SCAN predicts that SnCdO2 [P4/nmm] (remark: doubtful: the gap is so narrow that the bands may be crossed or inverted) has a theoretical minimum direct band gap of 1.100 eV.
r2SCAN meta-GGA predicts that 8H-ZnS (ε_[0001] = +1%, uniaxial) has an average transverse strain of -0.250 %.